First-principles data

| Formula | Symmetry | Case | Theory | Remark | Resistivity at 295 K for a film thickness of 5 nm [micro-ohm cm] | Resistivity at 295 K for a film thickness of 10 nm [micro-ohm cm] | Resistivity at 295 K for a film thickness of 20 nm [micro-ohm cm] |
|---|---|---|---|---|---|---|---|
| Cu2LaSi2 | I4/mmm, #139 | single-crystalline, (100) top surface, in-plane current with I ⟂ [010], specularity parameter p = 0 at all surfaces | r²SCAN + a Boltzmann size-effect model | not checked against measurements; its bulk resistivity comes from a calculation that missed its lab check | 24.7 | 18.6 | 15.3 |